First-principles data

With r2SCAN, we obtain for neutral H at an interstitial site (H_i) in scandium oxide Sc4O5 (I4/m, tetragonal) (calculated in a cell of 36 atoms) a max. displacement of host atoms of 0.230 angstrom.
With HSE06, we obtain for a neutral F monovacancy (V_F) in sodium barium gallium fluoride NaBaGaF6 (P312, trigonal) (calculated in a cell of 27 atoms) a max. displacement of host atoms of 0.196 angstrom.
Calculations on neutral O at an interstitial site (O_i) in hafnium indium antimonide Hf10In3Sb3 (P-62m, hexagonal) (calculated in a cell of 32 atoms) with r2SCAN yield a max. displacement of host atoms of 0.085 angstrom.
Calculations on a neutral F monovacancy (V_F) (site 3 of 3) in palladium gallium fluoride PdGaF6 (P-1, triclinic) (calculated in a cell of 32 atoms) with r2SCAN yield a max. displacement of host atoms of 0.734 angstrom.
Calculations on neutral F at an interstitial site (F_i) in ordered K0.4Li0.6Br (C2/m, monoclinic) (calculated in a cell of 30 atoms) with PBEsol yield a max. displacement of host atoms of 1.630 angstrom.
Calculations on a neutral Ba monovacancy (V_Ba) (14-fold site) in barium silver oxide Ba4Ag2O (P21/m, monoclinic) (calculated in a cell of 28 atoms) with r2SCAN yield a max. displacement of host atoms of 0.572 angstrom.
With r2SCAN, we obtain for neutral C at an interstitial site (C_i) in Co4NiCu intermetallic (R3, rhombohedral) (calculated in a cell of 24 atoms) a max. displacement of host atoms of 0.128 angstrom.
Calculations on a neutral native Y interstitial (Y_i) in Y8Ge3PS4 (R-3m, rhombohedral) (calculated in a cell of 32 atoms) with r2SCAN yield a max. displacement of host atoms of 0.465 angstrom.
With r2SCAN, we obtain for neutral Xe at an interstitial site (Xe_i) in barium manganese zinc fluoride BaMnZnF6 (P312, trigonal) (calculated in a cell of 27 atoms) a max. displacement of host atoms of 1.722 angstrom.
Calculations on neutral H at an interstitial site (H_i) in magnesium germanide (P31m, trigonal) (calculated in a cell of 27 atoms) with r2SCAN yield a max. displacement of host atoms of 0.193 angstrom.
Calculations on a neutral Si monovacancy (V_Si) (site 6 of 6) in SnSi3C2Ge2 (P3m1, trigonal) (calculated in a cell of 48 atoms) with r2SCAN yield a max. displacement of host atoms of 0.385 angstrom.
Calculations on neutral H at an interstitial site (H_i) in ordered MoS1.5Te0.5 (P2/m, monoclinic) (calculated in a cell of 24 atoms) with r2SCAN+D3(BJ) yield a max. displacement of host atoms of 0.053 angstrom.